MgV2O2F8 (space group C2/m), isolated sheet, 3L / HSE06+D3(BJ) / theoretical band-gap energy 5.45 eV
A15 Mo3Si / rev-vdW-DF2 / density of states N(E) averaged over approximately E_F ± 0.4 eV 0.482 states/eV per atom